Calculated properties

When In substituting for Sn in Pd5Sn2 (C2/c) (1 in 8) is calculated with PBEsol, the density of states within about 0.4 eV of the Fermi energy is 0.392 states/eV per atom. We ran vdW-DF3-opt1 on Ca5Pt2 (C2/c) and found that its density of states within about 0.4 eV of the Fermi energy is 0.550 states/eV per atom. When La26As13Te11Br2 (P1) (near configuration) is calculated with HSE06, the density of states within about 0.4 eV of the Fermi energy is 0.438 states/eV per atom. We ran vdW-DF on Cd substituting for In in Mg4Pt2InAl (P-6m2) (1 in 4) and found that its density of states within about 0.4 eV of the Fermi energy is 0.324 states/eV per atom. When the Pd-Cu-Sn compound Pd9CuSn2 (P4/mmm) is calculated with HSE06, the density of states within about 0.4 eV of the Fermi energy is 0.519 states/eV per atom. We ran OFR2 on neutral antisite Sn on the In sublattice (Sn_In) in nickel indium tin sulfide (Ni3InSnS2) (R-3m) (28-atom host supercell) and found that its density of states within about 0.4 eV of the Fermi energy is 0.490 states/eV per atom. When neutral antisite Co on the Ge sublattice (Co_Ge) in Zr3Co4Ge2Si2 (Immm) (33-atom host supercell) is calculated with HSE06, the density of states within about 0.4 eV of the Fermi energy is 0.417 states/eV per atom. When an Al-on-Ga substitution (Al_Ga) in Zr-Au-Ga-Sn compound ZrAuGaSn (Pmmm) (1 out of 8) is calculated with r2SCAN, the density of states within about 0.4 eV of the Fermi energy is 0.401 states/eV per atom. We ran PBEsol on a Si-on-As substitution (Si_As) (site 1 of 2) in Ca8As5Se (I-4) (1 out of 10) and found that its density of states within about 0.4 eV of the Fermi energy is 0.386 states/eV per atom. We ran r2SCAN on the Zr-Ta-Ir compound ZrTaIr2 (P4/mmm) and found that its density of states within about 0.4 eV of the Fermi energy is 0.672 states/eV per atom. We ran HISS on the neutral Zr vacancy (V_Zr) (site 2 of 2) in Zr4C2SbS (P-6m2) (32-atom host supercell) and found that its density of states within about 0.4 eV of the Fermi energy is 0.301 states/eV per atom. When Ti5Se2S2 (C2/m) is calculated with TM, the density of states within about 0.4 eV of the Fermi energy is 0.739 states/eV per atom.